DFT results

monoclinic hafnium oxide (P21/c), F–N defect pair (F_O–N_i), charge +1, spin 1/2, on the O site with 3 Hf at a mean 2.08 Å, about C1 symmetry, nucleus: O with 3 Hf at 2.04 to 2.14 Å, 2.5 Å from the atom with the most spin
functional: PBEsol on HSE06 geometries
remark: this charge is never the stable one; the sign means little, as η is near 1
eQV_zz/h at the ¹⁷O nucleus: 0.49 MHz

theta-alumina, Al vacancy (V_Al), charge -2, spin 1/2, on the Al site with 4 O at a mean 1.77 Å, about Cs symmetry, nucleus: O with 2 Al at 1.89 to 1.90 Å, with the most spin
functional: r²SCAN on HSE06 geometries
eQV_zz/h at the ¹⁷O nucleus: -14.7 MHz
N↑ − N↓ in the atom's Voronoi cell: 0.858 electrons

rutile SnO2 (P42/mnm), C on O's site, charge -1, spin 1/2, about C2v symmetry, nucleus: O with 3 Sn at 2.03 to 2.10 Å, 3.0 Å from the atom with the most spin, mean of 4 alike
functional: r²SCAN on HSE06 geometries
eQV_zz/h at the ¹⁷O nucleus: 6.13 MHz
N↑ − N↓ in the atom's Voronoi cell: 0.016 electrons

beta-Ga2O3 (C2/m), N on O's site next to a vacancy of Ga, charge -1, spin 1/2, on the Ga site with 4 O at a mean 1.84 Å and the O site with 3 Ga at a mean 1.87 Å, about C1 symmetry, nucleus: O with 1 N at 1.34 Å and 1 Ga at 2.05 Å, 1.34 Å from the atom with the most spin
functional: r²SCAN on HSE06 geometries
remark: this charge is never the stable one
eQV_zz/h at the ¹⁷O nucleus: -12.0 MHz
N↑ − N↓ in the atom's Voronoi cell: 0.244 electrons

α-quartz SiO2 (P3221), Sn on Si's site next to a vacancy of O, charge -1, spin 1/2, about C1 symmetry, nucleus: O with 2 Si at 1.61 to 1.62 Å, 3.35 Å from the atom with the most spin
functional: r²SCAN on HSE06 geometries
eQV_zz/h at the ¹⁷O nucleus: -5.37 MHz
N↑ − N↓ in the atom's Voronoi cell: 0.027 electrons

hafnon (hafnium silicate), Si vacancy (V_Si), charge +1, spin 3/2, about Cs symmetry, nucleus: O with 1 Si at 1.78 Å and 2 Hf at 2.20 to 2.29 Å, 4.59 Å from the atom with the most spin, mean of 2 alike
functional: r²SCAN on HSE06 geometries
remark: this charge is never the stable one; a lower, rearranged state exists; the state is in doubt; the ground state is unsure
eQV_zz/h at the ¹⁷O nucleus: -6.11 MHz
N↑ − N↓ in the atom's Voronoi cell: 0.452 electrons

baddeleyite (zirconia), As substitutional on Zr (As_Zr), charge -2, spin 1/2, about C1 symmetry, nucleus: O with 3 Zr at 2.06 to 2.17 Å, 3.34 Å from the atom with the most spin
functional: DD-PBE0 on HSE06 geometries
remark: this charge is never the stable one; the sign means little, as η is near 1
eQV_zz/h at the ¹⁷O nucleus: -0.68 MHz

IGZO (P2/m), Mn substitutional on Ga (Mn_Ga), Ga and Zn ordered in rows, charge +1, spin 3/2, about Cs symmetry, nucleus: O with 1 Mn at 1.78 Å and 2 Zn at 2.04 Å, 1.78 Å from the atom with the most spin
functional: r²SCAN on HSE06 geometries
eQV_zz/h at the ¹⁷O nucleus: -6.39 MHz
N↑ − N↓ in the atom's Voronoi cell: 0.038 electrons

rock salt magnesium oxide, O self-interstitial (O_i), charge +1, spin 1/2, about C2h symmetry, nucleus: O with 6 Mg at 2.10 to 2.13 Å, 2.58 Å from the atom with the most spin, mean of 4 alike
functional: r²SCAN on HSE06 geometries
eQV_zz/h at the ¹⁷O nucleus: -0.36 MHz
N↑ − N↓ in the atom's Voronoi cell: 0.044 electrons

rutile GeO2 (P42/mnm), F on O's site next to a vacancy of Ge, charge -2, spin 1/2, about Cs symmetry, nucleus: O with 3 Ge at 1.87 to 1.92 Å, 2.65 Å from the atom with the most spin, mean of 2 alike
functional: r²SCAN on HSE06 geometries
eQV_zz/h at the ¹⁷O nucleus: 7.32 MHz
N↑ − N↓ in the atom's Voronoi cell: 0.023 electrons

diamond cubic silicon, S–O defect pair (S_Si–O_i), charge +1, spin 1/2, about C1 symmetry, nucleus: O with 2 Si at 1.60 to 1.64 Å, part of the defect, 3.88 Å from the atom with the most spin
functional: r²SCAN on HSE06 geometries
eQV_zz/h at the ¹⁷O nucleus: -4.92 MHz
N↑ − N↓ in the atom's Voronoi cell: 0.004 electrons

cubic indium oxide, F–N defect pair (F_O–N_O), charge +1, spin 1/2, about C1 symmetry, nucleus: O with 4 In at 2.11 to 2.26 Å, 2.91 Å from the atom with the most spin
functional: r²SCAN on HSE06 geometries
eQV_zz/h at the ¹⁷O nucleus: -2.25 MHz
N↑ − N↓ in the atom's Voronoi cell: 0.041 electrons

wurtzite zinc oxide (P63mc), Cu–N defect pair (Cu_Zn–N_O), charge 0, spin 1, about C1 symmetry, nucleus: O with 3 Zn at 1.97 to 1.98 Å and 1 Cu at 1.98 Å, 1.98 Å from the atom with the most spin
functional: r²SCAN on HSE06 geometries
eQV_zz/h at the ¹⁷O nucleus: -1.14 MHz
N↑ − N↓ in the atom's Voronoi cell: 0.110 electrons

Si2N2O (Cmc21), C on N's site, charge 0, spin 1/2, about C1 symmetry, nucleus: O with 2 Si at 1.62 to 1.63 Å, 2.82 Å from the atom with the most spin
functional: r²SCAN on HSE06 geometries
eQV_zz/h at the ¹⁷O nucleus: -4.91 MHz
N↑ − N↓ in the atom's Voronoi cell: 0.022 electrons

ordered Hf0.5Zr0.5O2 (Pc), Ti substitutional on Hf (Ti_Hf), polar orthorhombic phase, Hf and Zr in alternate (001) planes, charge -1, spin 1/2, about C1 symmetry, nucleus: O with 1 Ti at 2.06 Å, 1 Zr at 2.09 Å and 1 Hf at 2.11 Å, 2.06 Å from the atom with the most spin
functional: r²SCAN on HSE06 geometries
eQV_zz/h at the ¹⁷O nucleus: 1.89 MHz
N↑ − N↓ in the atom's Voronoi cell: 0.016 electrons